compound & symmetry & case & theory & remark & highest-frequency Γ mode without LO–TO splitting [1/cm] \\
\hline
Zr4CN3 & Pm-3m & - & HSE & without LO-TO splitting & 558 \\
CaIn2O4 & Fd-3m & -3.6% biaxial strain in the (001) plane, other dimensions held & HSE & without LO-TO splitting & 661 \\